First-principles data

* CuAu-I ordered InGaAs2 [P-4m2], Os on Ga's site, In and Ga in alternate (001) planes (the real alloy is mostly random), charge +1: DFT-r2SCAN (remark: such values missed their lab check; one k-point can split like atoms by about 0.3 eV) initial-state As 3d binding-energy shift from the perfect crystal (mean over 4 atoms 2.4 Å from the defect's centre) 0.46 eV